Relaxed structures from a DFT study of Pd on Si's site at the 90° Shockley partial in Si (Fd-3m)

They can include metastable forms and reference structures, such as a clean host or a free molecule. Learned potentials proposed many of the starting structures, and made any amorphous part.

The defect in the dipole's cell (PdSi575), relaxed in r2SCAN:
576
Lattice="18.8433 -18.9121 -0.0004 21.0148 18.9121 -0.0003 0 0 15.3992" pbc="T T T"
Si 16.457 -12.986 0.049
Si 23.085 -12.987 0.049
Si 18.673 -12.198 0.043
Si 25.257 -12.152 0.044
Si 11.932 -9.843 0.032
Si 18.644 -9.837 0.001
Si 14.172 -9.045 0.001
Si 9.706 -5.785 0.048
Si 30.728 3.394 0.05
Si 30.72 5.807 0.037
Si 32.95 6.671 0.047
Si 15.194 9.836 -0.001
Si 21.785 9.853 -0.001
Si 28.494 9.861 0.03
Si 21.75 12.213 0.045
Si 21.006 -16.148 0.106
Si 16.553 -15.346 0.094
Si 7.474 -6.652 0.053
Si 9.695 -3.369 0.069
Si 31.761 -2.875 0.113
Si 5.061 -2.746 0.112
Si 35.355 2.76 0.105
Si 8.647 2.9 0.134
Si 4.339 3.572 0.106
Si 15.16 12.168 0.051
Si 17.331 13.005 0.058
Si 23.966 13.001 0.051
Si 17.202 15.356 0.12
Si 23.863 15.361 0.097
Si 19.388 16.162 0.116
Si 37.938 -0.39 0.195
Si 2.477 0.406 0.198
Si 4.735 -0.39 0.265
Si 35.683 0.404 0.257
Si 31.338 -0.588 0.489
Si 9.089 0.62 0.537
Si 29.051 -0.471 1.301
Si 11.36 0.628 1.425
Si 28.663 -2.691 1.65
Si 15.747 -0.396 1.69
Si 22.424 -0.384 1.743
Si 18.01 0.395 1.749
Si 24.686 0.407 1.676
Si 13.152 -3.472 1.824
Si 19.915 -3.539 1.823
Si 26.488 -3.548 1.789
Si 15.454 -2.741 1.817
Si 22.154 -2.734 1.809
Si 18.288 2.744 1.814
Si 24.977 2.752 1.808
Si 11.776 2.909 1.788
Si 27.277 3.484 1.81
Si 13.991 3.595 1.805
Si 20.524 3.551 1.821
Si 15.296 -9.837 1.93
Si 21.959 -9.834 1.922
Si 28.52 -9.791 1.878
Si 17.529 -9.053 1.919
Si 24.157 -9.02 1.915
Si 17.566 -6.69 1.876
Si 24.201 -6.672 1.878
Si 13.087 -5.853 1.88
Si 19.8 -5.898 1.868
Si 26.415 -5.89 1.863
Si 14.054 5.933 1.851
Si 20.632 5.91 1.865
Si 27.339 5.865 1.872
Si 16.259 6.703 1.87
Si 22.865 6.703 1.871
Si 9.688 6.803 1.87
Si 16.28 9.047 1.916
Si 22.897 9.066 1.917
Si 11.884 9.861 1.91
Si 18.475 9.855 1.922
Si 25.129 9.851 1.928
Si 17.694 -16.139 2.026
Si 19.892 -15.344 2.022
Si 13.088 -13.016 1.979
Si 19.79 -12.988 1.974
Si 15.317 -12.209 1.968
Si 21.988 -12.19 1.968
Si 10.815 -9.023 1.958
Si 30.703 -6.707 1.964
Si 10.828 -6.618 1.961
Si 32.908 -5.989 1.984
Si 6.317 -5.884 1.983
Si 6.241 -3.511 2.023
Si 8.464 -2.647 2.031
Si 31.948 2.656 2.018
Si 5.438 2.772 2.041
Si 34.172 3.521 2.015
Si 7.567 3.664 2.046
Si 7.509 5.997 1.975
Si 29.596 6.632 1.953
Si 29.61 9.037 1.956
Si 18.436 12.209 1.972
Si 25.104 12.222 1.969
Si 20.633 13.005 1.976
Si 20.52 15.361 2.024
Si 22.72 16.155 2.029
Si 32.772 -3.67 2.05
Si 34.92 -2.763 2.059
Si 1.405 -0.397 2.115
Si 39.011 0.412 2.113
Si 34.606 -0.41 2.201
Si 5.803 0.424 2.214
Si 8.084 -0.309 2.395
Si 32.329 0.314 2.368
Si 12.375 -0.304 3.42
Si 28.058 0.305 3.379
Pd 29.509 -3.844 3.499
Si 25.764 -0.396 3.578
Si 14.67 0.405 3.59
Si 16.559 -3.538 3.748
Si 23.23 -3.526 3.738
Si 18.822 -2.75 3.743
Si 25.46 -2.742 3.707
Si 12.026 -2.646 3.741
Si 19.087 -0.399 3.679
Si 21.343 0.41 3.674
Si 28.4 2.648 3.732
Si 14.999 2.748 3.721
Si 21.611 2.761 3.741
Si 17.221 3.539 3.742
Si 23.873 3.55 3.74
Si 10.773 3.757 3.74
Si 18.642 -9.84 3.849
Si 25.235 -9.814 3.845
Si 20.858 -9.045 3.84
Si 27.438 -9.041 3.808
Si 14.201 -6.666 3.809
Si 20.895 -6.686 3.797
Si 27.457 -6.709 3.807
Si 16.457 -5.901 3.795
Si 23.111 -5.882 3.789
Si 17.325 5.895 3.788
Si 23.971 5.913 3.79
Si 10.78 6.062 3.781
Si 12.999 6.739 3.779
Si 19.539 6.7 3.795
Si 26.226 6.679 3.801
Si 13.001 9.061 3.808
Si 19.57 9.059 3.841
Si 26.255 9.061 3.847
Si 15.198 9.833 3.848
Si 21.784 9.853 3.848
Si 16.551 -15.349 3.941
Si 16.455 -12.988 3.898
Si 23.087 -12.986 3.899
Si 18.671 -12.2 3.892
Si 25.261 -12.151 3.893
Si 11.931 -9.847 3.882
Si 14.17 -9.047 3.85
Si 7.474 -6.653 3.902
Si 9.706 -5.785 3.898
Si 9.695 -3.369 3.919
Si 30.724 3.381 3.907
Si 30.717 5.798 3.89
Si 32.948 6.665 3.898
Si 28.494 9.86 3.881
Si 15.164 12.166 3.903
Si 21.75 12.214 3.893
Si 17.335 13.001 3.903
Si 23.965 13.002 3.9
Si 23.862 15.361 3.945
Si 21.007 -16.148 3.955
Si 29.695 -6.076 4.009
Si 31.612 -2.951 3.976
Si 5.061 -2.746 3.961
Si 37.935 -0.391 4.042
Si 2.477 0.406 4.046
Si 35.354 2.756 3.952
Si 8.647 2.898 3.983
Si 4.341 3.572 3.955
Si 17.216 15.352 3.951
Si 19.397 16.163 3.953
Si 4.735 -0.39 4.114
Si 35.676 0.398 4.104
Si 31.325 -0.643 4.338
Si 9.089 0.619 4.386
Si 29.073 -0.715 5.195
Si 11.36 0.628 5.275
Si 15.746 -0.396 5.539
Si 24.68 0.405 5.524
Si 26.506 -3.624 5.61
Si 28.778 -3.052 5.551
Si 22.419 -0.384 5.593
Si 18.009 0.395 5.598
Si 11.776 2.909 5.638
Si 28.521 -9.809 5.733
Si 17.564 -6.69 5.725
Si 24.159 -6.703 5.724
Si 13.087 -5.853 5.729
Si 19.799 -5.899 5.716
Si 26.363 -5.949 5.712
Si 13.151 -3.472 5.674
Si 19.912 -3.54 5.671
Si 15.453 -2.741 5.666
Si 22.151 -2.734 5.653
Si 18.287 2.744 5.663
Si 24.974 2.75 5.657
Si 27.274 3.482 5.657
Si 13.991 3.595 5.655
Si 20.523 3.551 5.67
Si 14.054 5.933 5.701
Si 20.63 5.911 5.715
Si 27.338 5.864 5.72
Si 16.26 6.701 5.72
Si 22.863 6.703 5.72
Si 9.684 6.789 5.721
Si 13.089 -13.02 5.828
Si 19.785 -12.994 5.823
Si 15.316 -12.21 5.817
Si 21.983 -12.2 5.817
Si 15.295 -9.839 5.78
Si 21.947 -9.847 5.771
Si 17.528 -9.054 5.769
Si 10.815 -9.024 5.808
Si 24.143 -9.044 5.764
Si 30.787 -6.892 5.845
Si 10.828 -6.618 5.811
Si 32.93 -6 5.849
Si 6.316 -5.884 5.833
Si 7.505 5.988 5.825
Si 29.596 6.63 5.803
Si 16.282 9.044 5.767
Si 29.61 9.036 5.806
Si 22.897 9.066 5.767
Si 11.921 9.726 5.767
Si 18.476 9.854 5.772
Si 25.128 9.851 5.776
Si 18.438 12.209 5.821
Si 25.103 12.222 5.818
Si 20.634 13.005 5.824
Si 17.691 -16.142 5.874
Si 19.889 -15.349 5.871
Si 32.789 -3.671 5.868
Si 6.24 -3.511 5.872
Si 34.934 -2.771 5.869
Si 8.463 -2.648 5.881
Si 31.955 2.645 5.86
Si 5.436 2.768 5.891
Si 34.175 3.517 5.864
Si 7.565 3.657 5.896
Si 20.52 15.361 5.868
Si 22.719 16.155 5.875
Si 1.403 -0.396 5.963
Si 34.602 -0.419 6.049
Si 39.009 0.41 5.96
Si 5.802 0.422 6.063
Si 8.083 -0.31 6.245
Si 32.318 0.296 6.209
Si 28.054 0.268 7.206
Si 12.375 -0.304 7.27
Si 25.76 -0.407 7.416
Si 14.669 0.405 7.44
Si 25.475 -2.753 7.531
Si 19.085 -0.399 7.529
Si 21.341 0.41 7.523
Si 20.887 -6.689 7.648
Si 27.429 -6.74 7.643
Si 16.456 -5.901 7.645
Si 23.102 -5.887 7.64
Si 29.674 -3.783 7.58
Si 16.557 -3.538 7.597
Si 23.236 -3.533 7.568
Si 18.821 -2.75 7.59
Si 12.025 -2.646 7.591
Si 28.403 2.627 7.555
Si 14.998 2.749 7.572
Si 21.609 2.762 7.591
Si 17.221 3.538 7.593
Si 23.871 3.55 7.588
Si 10.773 3.753 7.591
Si 17.324 5.895 7.639
Si 23.97 5.914 7.639
Si 10.781 6.057 7.635
Si 13.008 6.707 7.649
Si 19.537 6.701 7.645
Si 26.224 6.681 7.647
Si 16.455 -12.989 7.748
Si 23.082 -12.993 7.749
Si 18.671 -12.201 7.742
Si 25.255 -12.162 7.744
Si 11.93 -9.849 7.731
Si 18.64 -9.841 7.699
Si 25.226 -9.829 7.695
Si 27.424 -9.059 7.659
Si 14.17 -9.048 7.7
Si 20.856 -9.048 7.69
Si 14.201 -6.666 7.658
Si 29.654 -6.085 7.697
Si 9.705 -5.785 7.748
Si 30.727 3.37 7.749
Si 30.717 5.791 7.736
Si 32.948 6.662 7.747
Si 13.02 9.017 7.691
Si 19.569 9.059 7.691
Si 26.253 9.062 7.696
Si 15.205 9.825 7.703
Si 21.783 9.854 7.697
Si 28.493 9.861 7.73
Si 21.75 12.215 7.743
Si 23.964 13.004 7.747
Si 21.004 -16.151 7.805
Si 16.552 -15.349 7.791
Si 7.473 -6.652 7.752
Si 9.694 -3.369 7.77
Si 31.786 -2.899 7.84
Si 5.06 -2.746 7.81
Si 35.355 2.755 7.801
Si 8.646 2.894 7.834
Si 4.337 3.567 7.806
Si 15.183 12.159 7.763
Si 17.347 13 7.758
Si 17.212 15.351 7.79
Si 23.861 15.363 7.792
Si 19.394 16.161 7.795
Si 37.935 -0.393 7.89
Si 2.476 0.404 7.895
Si 35.676 0.397 7.949
Si 4.734 -0.391 7.963
Si 31.331 -0.618 8.214
Si 9.088 0.616 8.237
Si 29.059 -0.623 9.085
Si 11.359 0.626 9.127
Si 15.745 -0.394 9.39
Si 22.421 -0.385 9.438
Si 18.008 0.395 9.448
Si 24.683 0.401 9.367
Si 26.44 -3.591 9.488
Si 13.151 -3.472 9.523
Si 19.917 -3.54 9.514
Si 28.651 -2.904 9.453
Si 15.453 -2.74 9.516
Si 22.159 -2.736 9.492
Si 18.286 2.744 9.514
Si 24.977 2.748 9.501
Si 11.776 2.907 9.491
Si 27.279 3.474 9.491
Si 13.994 3.582 9.515
Si 20.521 3.552 9.52
Si 15.296 -9.837 9.629
Si 21.948 -9.844 9.621
Si 28.523 -9.804 9.582
Si 17.529 -9.053 9.618
Si 24.144 -9.038 9.614
Si 30.747 -6.807 9.625
Si 17.563 -6.69 9.575
Si 24.167 -6.694 9.571
Si 13.088 -5.853 9.579
Si 19.797 -5.899 9.567
Si 26.373 -5.928 9.556
Si 14.06 5.916 9.569
Si 20.629 5.912 9.565
Si 27.34 5.86 9.56
Si 29.596 6.629 9.649
Si 16.261 6.698 9.574
Si 22.861 6.705 9.568
Si 9.687 6.793 9.571
Si 16.285 9.042 9.622
Si 22.895 9.068 9.616
Si 11.909 9.792 9.596
Si 18.479 9.853 9.625
Si 25.125 9.858 9.622
Si 17.692 -16.142 9.724
Si 19.889 -15.349 9.721
Si 13.091 -13.016 9.678
Si 19.785 -12.993 9.673
Si 15.318 -12.208 9.667
Si 21.983 -12.198 9.667
Si 10.815 -9.024 9.657
Si 10.828 -6.618 9.66
Si 32.922 -5.986 9.687
Si 6.315 -5.883 9.682
Si 6.238 -3.511 9.723
Si 34.99 -2.759 9.74
Si 8.462 -2.648 9.732
Si 31.958 2.659 9.714
Si 5.435 2.768 9.742
Si 34.179 3.524 9.713
Si 7.565 3.658 9.746
Si 7.507 5.989 9.675
Si 29.61 9.035 9.654
Si 18.443 12.208 9.676
Si 25.101 12.227 9.666
Si 20.638 13.005 9.677
Si 20.518 15.36 9.716
Si 22.718 16.153 9.724
Si 32.867 -3.654 9.751
Si 1.405 -0.398 9.813
Si 39.011 0.41 9.808
Si 34.617 -0.412 9.903
Si 5.801 0.422 9.914
Si 8.082 -0.311 10.097
Si 32.337 0.321 10.07
Si 12.376 -0.305 11.122
Si 28.047 0.322 11.075
Si 25.756 -0.392 11.272
Si 14.671 0.402 11.296
Si 29.657 -3.745 11.397
Si 16.562 -3.538 11.445
Si 23.209 -3.527 11.431
Si 18.827 -2.75 11.438
Si 25.428 -2.735 11.402
Si 12.027 -2.646 11.441
Si 19.087 -0.399 11.377
Si 21.342 0.41 11.37
Si 15 2.745 11.432
Si 28.397 2.664 11.414
Si 21.611 2.761 11.437
Si 17.222 3.537 11.445
Si 23.872 3.551 11.432
Si 10.773 3.757 11.441
Si 18.641 -9.839 11.549
Si 25.228 -9.823 11.544
Si 14.172 -9.046 11.55
Si 20.856 -9.046 11.54
Si 27.424 -9.048 11.505
Si 14.202 -6.665 11.509
Si 20.89 -6.688 11.497
Si 27.43 -6.728 11.488
Si 29.647 -6.048 11.521
Si 16.459 -5.9 11.496
Si 23.104 -5.884 11.489
Si 17.326 5.893 11.493
Si 23.97 5.915 11.484
Si 10.78 6.061 11.485
Si 12.999 6.737 11.492
Si 19.539 6.7 11.498
Si 26.221 6.692 11.483
Si 13.004 9.058 11.525
Si 19.57 9.059 11.545
Si 26.252 9.069 11.537
Si 15.2 9.833 11.55
Si 21.784 9.854 11.549
Si 16.554 -15.346 11.642
Si 16.456 -12.987 11.598
Si 23.083 -12.991 11.599
Si 18.672 -12.2 11.592
Si 25.256 -12.157 11.593
Si 11.932 -9.846 11.581
Si 7.474 -6.651 11.601
Si 9.706 -5.785 11.597
Si 9.694 -3.369 11.619
Si 30.728 3.385 11.601
Si 30.718 5.801 11.587
Si 32.95 6.667 11.597
Si 28.494 9.862 11.577
Si 15.17 12.167 11.606
Si 21.75 12.215 11.596
Si 17.341 13.002 11.606
Si 23.965 13.002 11.601
Si 23.856 15.361 11.646
Si 21.004 -16.151 11.655
Si 31.777 -2.882 11.675
Si 5.056 -2.747 11.662
Si 37.944 -0.391 11.741
Si 2.475 0.404 11.746
Si 35.358 2.761 11.652
Si 8.646 2.897 11.684
Si 4.338 3.569 11.656
Si 17.243 15.355 11.656
Si 19.416 16.163 11.656
Si 4.733 -0.391 11.814
Si 35.69 0.405 11.8
Si 31.337 -0.599 12.062
Si 9.089 0.619 12.087
Si 29.063 -0.596 12.929
Si 11.36 0.627 12.976
Si 15.75 -0.399 13.241
Si 24.676 0.414 13.22
Si 26.44 -3.575 13.336
Si 28.649 -2.88 13.273
Si 22.417 -0.381 13.289
Si 18.012 0.393 13.298
Si 11.776 2.909 13.34
Si 27.264 3.527 13.331
Si 28.522 -9.793 13.43
Si 17.568 -6.688 13.427
Si 24.173 -6.688 13.421
Si 13.088 -5.852 13.429
Si 19.803 -5.897 13.42
Si 26.377 -5.914 13.404
Si 13.154 -3.472 13.373
Si 19.91 -3.538 13.37
Si 15.458 -2.744 13.367
Si 22.146 -2.73 13.354
Si 18.29 2.743 13.364
Si 24.974 2.761 13.351
Si 20.526 3.55 13.37
Si 13.989 3.6 13.363
Si 14.05 5.942 13.415
Si 20.633 5.909 13.415
Si 27.331 5.895 13.402
Si 16.258 6.702 13.422
Si 22.866 6.702 13.419
Si 9.686 6.802 13.42
Si 11.902 9.823 13.444
Si 13.093 -13.011 13.528
Si 19.787 -12.991 13.524
Si 15.32 -12.205 13.517
Si 21.985 -12.195 13.517
Si 15.298 -9.834 13.48
Si 21.951 -9.84 13.471
Si 17.531 -9.051 13.469
Si 10.816 -9.02 13.507
Si 24.146 -9.032 13.463
Si 30.732 -6.769 13.471
Si 10.829 -6.616 13.51
Si 32.914 -5.975 13.532
Si 6.316 -5.884 13.533
Si 7.508 5.995 13.525
Si 29.596 6.638 13.499
Si 16.279 9.046 13.469
Si 29.611 9.041 13.504
Si 22.898 9.066 13.467
Si 25.13 9.85 13.475
Si 18.474 9.856 13.476
Si 18.435 12.211 13.526
Si 25.104 12.221 13.519
Si 20.633 13.006 13.528
Si 17.692 -16.14 13.576
Si 19.89 -15.347 13.572
Si 32.853 -3.643 13.59
Si 6.239 -3.511 13.572
Si 34.982 -2.755 13.586
Si 8.462 -2.647 13.581
Si 31.961 2.667 13.563
Si 5.437 2.771 13.591
Si 34.182 3.529 13.564
Si 7.566 3.663 13.596
Si 20.517 15.361 13.581
Si 22.717 16.154 13.583
Si 1.404 -0.397 13.666
Si 34.626 -0.406 13.747
Si 39.011 0.411 13.662
Si 5.802 0.423 13.763
Si 8.083 -0.31 13.946
Si 32.352 0.331 13.915
Si 28.026 0.416 14.871
Si 12.376 -0.305 14.97
Si 25.762 -0.376 15.117
Si 14.671 0.404 15.14
Si 29.629 -3.7 15.229
Si 19.089 -0.399 15.23
Si 21.344 0.41 15.225
Si 28.387 2.725 15.239
Si 27.434 -6.717 15.337
Si 16.458 -5.901 15.346
Si 23.119 -5.877 15.345
Si 16.56 -3.539 15.299
Si 23.218 -3.52 15.283
Si 18.824 -2.75 15.294
Si 25.443 -2.724 15.256
Si 12.027 -2.646 15.29
Si 15 2.747 15.273
Si 21.613 2.761 15.291
Si 17.222 3.538 15.293
Si 23.874 3.551 15.289
Si 10.774 3.76 15.29
Si 17.326 5.895 15.339
Si 23.972 5.914 15.339
Si 10.779 6.066 15.333
Si 19.54 6.7 15.345
Si 26.226 6.681 15.349
Si 12.991 6.761 15.345
Si 25.23 -9.817 15.394
Si 20.861 -9.043 15.392
Si 27.425 -9.038 15.354
Si 14.202 -6.664 15.359
Si 20.901 -6.684 15.351
Si 29.638 -6.005 15.384
Si 12.988 9.09 15.381
Si 19.571 9.059 15.392
Si 26.255 9.061 15.397
